Computed values

| crystal | symmetry | case | method | remark | result |
|---|---|---|---|---|---|
| O–Ru pair (neutral atoms, isolated) | - | lowest-lying state found, classical elastic scattering, repulsive part of the interaction, vs. relative kinetic energy | scalar-relativistic ωB97M-V | not checked against measurements | momentum-transfer cross section (at 100 eV) 2.44 Å²; momentum-transfer cross section (at 300 eV) 1.54 Å²; momentum-transfer cross section (at 1000 eV) 0.809 Å²; momentum-transfer cross section (at 3000 eV) 0.368 Å² |
| amorphous Ga-Zn-O with Ga:Zn = 2:1 | - | O atom (neighbours Ga at 1.90 Å (which has 4 O), Zn at 1.98 Å (4 O), Zn at 2.05 Å (4 O), Zn at 2.10 Å (4 O); 1.75 Å from the defect) at an O vacancy (charge +2; the missing O was bonded to 2 Ga and 2 Zn; nearest metals Ga at 1.8 Å, Zn at 2.3 Å, Zn at 2.6 Å, Ga at 2.6 Å and Zn at 3.0 Å) | LAK on r2SCAN geometries | such values missed their lab check; a learned potential made the glass; includes a lasting rearrangement of the glass | quadrupole coupling C_Q of ¹⁷O -5.60 MHz; field-gradient asymmetry η 0.64 |
| Mo–ligand bond scission on Mo(321) (Mo((CH$_{3}$)$_{3}$CN)2* → Mo((CH$_{3}$)$_{3}$CN)* + (CH$_{3}$)$_{3}$CN*) | - | - | rev-vdW-DF2 | this method missed its lab check | activation barrier from the adsorbed reactant 0.65 eV |
| amorphous InGaZnO4 of low density (5.53 g/cm³) | - | In atom (neighbours O at 2.11, 2.12, 2.14, 2.23, 2.29 and 2.32 Å; nearest metal Ga at 3.07 Å; 5.43 Å from the defect) at an O vacancy (charge +1; the missing O was bonded to 3 In; nearest metals In at 2.1 Å, In at 2.3 Å, In at 2.4 Å, Ga at 3.6 Å and Zn at 3.7 Å) | HSE06 on r2SCAN geometries | a learned potential made the glass; this form is never the stable one in HSE06 | net s spin on the atom (in its PAW sphere) 0.004 electrons; net p spin on the atom (in its PAW sphere) 0.001 electrons; net d spin on the atom (in its PAW sphere) 0.001 electrons |
| gas-phase dissociation SiMe2(tBu)⁺ → SiMe2⁺ + tBu | - | - | ωB97M-V//ωB97X-D3(BJ) | not checked against measurements | dissociation energy at 0 K 3.99 eV |
| intermetallic LuCd$_{2}$ | P6/mmm | - | RPBE + Boltzmann transport with electron-phonon scattering | the same calculation in r2SCAN missed its lab check; the lattice has imaginary phonons at 295 K in one or more functionals; the phonons aren't converged | phonon-limited resistivity at 295 K (along a) 18.0 μΩ cm; phonon-limited resistivity at 295 K (along c) 14.2 μΩ cm; phonon-limited resistivity at 295 K (from the conductivity's mean over directions) 16.5 μΩ cm; electron mean free path at 295 K, as ρλ over the phonon-limited resistivity 6.72 nm |
| free-standing monolayer 1H-MoS2 with one S vacancy in the upper face, at 4% biaxial tension | - | sheet supercell, N$_{atoms}$ = 80 | r2SCAN+rVV10 | - | highest filled level relative to the vacuum (upper face) -5.86 eV; lowest empty level relative to the vacuum (upper face) -5.12 eV |
| shorted BaTiO$_{3}$-based FeCAP (P4mm phase, (001) orientation) with Al(001) electrodes | - | 17 cation planes thick, ending in TiO2, fcc Al strained to fit the film, abrupt single-domain model, at the interface that the polarization points away from | r2SCAN+rVV10 | not checked against measurements | areal density of contacts from the film's O to the electrode's Al 12.7 per nm²; shortest length of contacts from the film's O to the electrode's Al 1.87 Å; mean length of contacts from the film's O to the electrode's Al 1.87 Å; areal density of contacts from the film's Ti to the electrode's Al 25.4 per nm²; shortest length of contacts from the film's Ti to the electrode's Al 2.89 Å; mean length of contacts from the film's Ti to the electrode's Al 2.89 Å |
| CH$_{3}$OH* on the Mo/N-terminated β-Mo$_{2}$N(001) surface | - | - | detailed balance with unit sticking on optB88-vdW//rev-vdW-DF2 | the same calculation in rev-vdW-DF2 missed its lab check on binding energies | log10 of the desorption rate constant in s⁻¹ (200 °C) 6.0; log10 of the desorption rate constant in s⁻¹ (300 °C) 7.7; log10 of the desorption rate constant in s⁻¹ (400 °C) 8.9 |
| cleavage of the Ge–Si bond by HF in water for the Ge(GeH$_{3}$)(SiH$_{3}$)(OH)-SiH$_{3}$ cluster model of SiGe | - | adduct-free direct pathway, 1 M etchant, 3 added explicit waters | r2SCAN-D4/SMD//B3LYP-D4 | this method missed its lab check; ωB97M-V's barriers for Ge and SiGe are far above those from measured etch rates | Gibbs energy barrier at 25 °C (largest rise from the reactants or any minimum reached first) 146.6 kJ/mol; log10 of the Eyring rate per bond in s⁻¹ (25 °C, 1 mol/L of etchant) -12.9 |
| wurtzite GaN | P63mc | Sn on Ga's site next to a vacancy of N, charge 0, atom: Ga with 3 N at 1.95 to 2.07 Å, 1.8 Å from the defect | HSE06 ΔSCF on r2SCAN geometries | such values missed their lab check, which had only other elements | core-level Ga 2p binding-energy shift (relative to the perfect crystal) -0.40 eV |
| reaction MoO2Br2* + SiH3* → MoO2Br* + SiH3Br* on Si-terminated hexagonal MoSi2(10-11) | - | - | r2SCAN+rVV10//rev-vdW-DF2 | this method puts whole depositions too far uphill | reaction energy (each species adsorbed separately) 0.80 eV |
| S in place of Al at the RuAl(110) / TaN(0001) (WC-type, Ta-terminated) coincidence interface | - | 1.51 nm² of interface per solute atom, surface cell ratio 6:10, relative rotation 24.7°, residual TaN strain 1.6% / -0.5% | RPBE | the same calculation in r2SCAN missed its lab check; an idealized interface, with no sites tried inside the TaN; the conductor would break within itself first | Rice-Wang change in the work of separation per solute atom (negative if embrittling) (solute on the TaN fracture surface) -1.13 eV |
| tetragonal BaTiO3 | P4mm | Fe on Ba's site | DD-RSH-CAM | the perfect host is probably unstable at 0 K; this charge state isn't settled | distance from the Fe atom to its nearest neighbour, O (charge -2) 2.03 Å; displacement of the Fe atom from the lattice site (charge -2) 1.15 Å |
| β-Si$_{3}$N$_{4}$(0001) with 6.0 surface NH$_{2}$ and 6.0 surface NH species per square nanometre | - | reaction N-H* + HfI4 → N-HfI3* + HI (first ligand exchange), in-plane supercell area 1.50 nm² | r2SCAN+rVV10 | not checked against measurements | reaction energy (from the separated reactants to the separated products) -0.33 eV; reaction energy (from the separated reactants to the separated products, at the best site found) -1.02 eV; reaction energy (from the separated reactants to the adsorbed products, before desorption) -1.01 eV; desorption energy of the gaseous product 0.68 eV |
| Ruddlesden-Popper phase Ba$_{2}$HfO$_{4}$ | - | (001) layer biaxially strained by +2%, I4/mmm space group | DD-PBE0 on r2SCAN+rVV10 geometries | not checked against measurements; functionals give different space groups | theoretical band gap 5.44 eV |